Calculated properties

| compound | symmetry | functional | result |
|---|---|---|---|
| Ce1 Cs2 I2 Se2 | I4/mmm, tetragonal | r²SCAN+rVV10 | ΔE_hull 106 meV per atom; atomization energy per atom 3.77 eV per atom; crystallographic density Dx 4.61 g/cm^3; DFT+SOC formation energy -1.741 eV per atom |
| Zr-Fe-Ga compound ZrFe4Ga8 | I4/mmm, tetragonal | r²SCAN | net magnetic moment μ 0.00 Bohr magnetons per atom |
| C16H9NO2S | P-1 | r²SCAN+rVV10 | formation enthalpy -0.08 eV per atom |
| BiCr(SeO3)3 | P212121 | r²SCAN+U | magnitude of ms(Cr) with SOC 2.42 Bohr magnetons |
| SrFeF5 | P21/c | r²SCAN+U | CB1–CB2 separation within the CBM spin channel 0.00 eV; mh* 19 m_e; hole density-of-states effective mass 19 m_e; Nv at room temperature 2.1e+21 cm^-3; separation of the two highest valence bands in the VBM spin channel 0.01 eV |
| Hf-Ru-Zn compound Hf5RuZn4 | P4/mmm, tetragonal | r²SCAN | nearest-neighbour bond length d(Hf–Ru) 2.81 Å; nearest-neighbour bond length d(Hf–Zn) 2.83 Å |
| Sr4PBr5 | C2/m | r²SCAN+rVV10 | electron effective mass mn* (density of states) 0.87 m_e; effective density of states in the conduction band at room temperature 2e+19 cm^-3; energy separation between the two lowest conduction bands 0.47 eV; mh* 1.3 m_e; hole density-of-states effective mass 2.4 m_e; Nv at room temperature 9.6e+19 cm^-3 |
| Tl3U2VS6 (thallium uranium vanadium sulfide) | C2/m, monoclinic | r²SCAN | average electron effective mass 2.40 m_e |
| Ta4Mn3Fe | Pmmm | r²SCAN | ε2^inter(0.5 eV) 22; ε2^inter(0.75 eV) 18; ε2^inter(1 eV) 16; ε2^inter(1.25 eV) 21; ε2^inter(1.5 eV) 28; ε2^inter(2 eV) 33 |
| CaBi2Cu2O4Te2 | I4/mmm | r²SCAN+rVV10 | wavelength of the dip in R(λ) 600 nm; reflectance at the local minimum of the reflection spectrum 7 % |
| Rb3PuBr6 | P21/c | r²SCAN+U | nearest-neighbour bond length d(Pu–Br) 2.88 Å; nearest-neighbour bond length d(Rb–Br) 3.35 Å |
| CaSc2ZrO6 (calcium scandium zirconium oxide) | R3, rhombohedral | r²SCAN | energy separation between the two highest valence bands 0.06 eV |